Computed values

Compound  Space group  Method  Result
Rb2CaSnO4  I-4  r2SCAN+SOC  valence spin splitting 0.00 meV; conduction spin splitting 0.00 meV
C4H3BF2LiNO4  Pnma  r2SCAN+SOC  valence spin splitting 0.00 meV; valence spin splitting coefficient α 0.00 eV Å; conduction spin splitting 0.00 meV; conduction spin splitting coefficient α 0.00 eV Å
ZnCeAsN  R3̄m  r2SCAN+SOC  valence spin splitting 0.00 meV; valence spin splitting coefficient α 0.00 eV Å; conduction spin splitting 0.00 meV; conduction spin splitting coefficient α 0.00 eV Å
Ag₄LiCl₅  P3m1  r2SCAN+SOC  valence spin splitting 21 meV; valence spin splitting coefficient α 0.26 eV Å; conduction spin splitting 0.00 meV
AlLi₂B₅O₁₀  P2₁/c  r2SCAN+SOC  valence spin splitting 0.00 meV; valence spin splitting coefficient α 0.00 eV Å; conduction spin splitting 0.00 meV; conduction spin splitting coefficient α 0.00 eV Å
Ag₂RbAsSe₄  I222  r2SCAN+SOC  valence spin splitting 0.00 meV; valence spin splitting coefficient α 0.09 eV Å; conduction spin splitting 0.00 meV; conduction spin splitting coefficient α 0.10 eV Å
MgCu₂Se₂  Pnnm  r2SCAN+SOC  valence spin splitting 0.00 meV; valence spin splitting coefficient α 0.00 eV Å; conduction spin splitting 0.00 meV; conduction spin splitting coefficient α 0.00 eV Å
Rb3InI4  Cmmm  r2SCAN+SOC  valence spin splitting 0.00 meV; valence spin splitting coefficient α 0.00 eV Å; conduction spin splitting 0.00 meV; conduction spin splitting coefficient α 0.00 eV Å
C₁₁H₁₁IN₂O₂  P1̄  r2SCAN+SOC  valence spin splitting 0.00 meV; valence spin splitting coefficient α 0.00 eV Å; conduction spin splitting 0.00 meV; conduction spin splitting coefficient α 0.00 eV Å
CsIF4  I4/mcm  r2SCAN+SOC  valence spin splitting 0.00 meV; valence spin splitting coefficient α 0.00 eV Å; conduction spin splitting 0.00 meV; conduction spin splitting coefficient α 0.00 eV Å
C₁₀H₁₅NO₃  P2₁  r2SCAN+SOC  valence spin splitting 0.00 meV; conduction spin splitting 0.00 meV
YMgInTe3  Cmcm  r2SCAN+SOC  valence spin splitting 0.00 meV; valence spin splitting coefficient α 0.00 eV Å; conduction spin splitting 0.00 meV; conduction spin splitting coefficient α 0.00 eV Å
RbNaBr2  R-3m  r2SCAN+SOC  valence spin splitting 0.00 meV; valence spin splitting coefficient α 0.00 eV Å; conduction spin splitting 0.00 meV; conduction spin splitting coefficient α 0.00 eV Å
Ba3AsOCl  P21/m  r2SCAN+SOC  valence spin splitting 0.00 meV; valence spin splitting coefficient α 0.00 eV Å; conduction spin splitting 0.00 meV; conduction spin splitting coefficient α 0.00 eV Å
BaS  P6₃/mmc  r2SCAN+SOC  valence spin splitting 0.00 meV; valence spin splitting coefficient α 0.00 eV Å; conduction spin splitting 0.00 meV; conduction spin splitting coefficient α 0.00 eV Å
BaAsSe₃  P2₁/c  r2SCAN+SOC  valence spin splitting 0.00 meV; valence spin splitting coefficient α 0.00 eV Å; conduction spin splitting 0.00 meV; conduction spin splitting coefficient α 0.00 eV Å
TlHgScF6  P312  r2SCAN+SOC  valence spin splitting 10 meV; conduction spin splitting 0.00 meV; conduction spin splitting coefficient α 0.05 eV Å
Li2MgZnF6  R3  r2SCAN+SOC  valence spin splitting 2 meV; conduction spin splitting 0.00 meV
Zn₂AsPO₇  Cm  r2SCAN+SOC  valence spin splitting 0.00 meV; conduction spin splitting 0.00 meV
AcCd₂KF₈  I4̄m2  r2SCAN+SOC  valence spin splitting 37 meV; valence spin splitting coefficient α 0.24 eV Å; conduction spin splitting 0.00 meV
TaI₂Br₂  Immm  r2SCAN+SOC  valence spin splitting 0.00 meV; valence spin splitting coefficient α 0.00 eV Å; conduction spin splitting 0.00 meV; conduction spin splitting coefficient α 0.00 eV Å
CuAgS  Fddd  r2SCAN+SOC  valence spin splitting 0.00 meV; valence spin splitting coefficient α 0.00 eV Å; conduction spin splitting 0.00 meV; conduction spin splitting coefficient α 0.00 eV Å
Zr₂N₂Se  Immm  r2SCAN+SOC  valence spin splitting 0.00 meV; valence spin splitting coefficient α 0.00 eV Å; conduction spin splitting 0.00 meV; conduction spin splitting coefficient α 0.00 eV Å
CsCaYF6  Imma  r2SCAN+SOC  valence spin splitting 0.00 meV; valence spin splitting coefficient α 0.00 eV Å; conduction spin splitting 0.00 meV; conduction spin splitting coefficient α 0.00 eV Å